vacancy-ordered double perovskite Cs2PtCl6 (Fm-3m) by r²SCAN+rVV10 => formation energy -1.59 eV per atom
intermetallic Ba2YPd4Sn3 (P-4m2, #115) by r2SCAN => interband ε2 (3 eV) 6.9, interband ε2 (5 eV) 6.1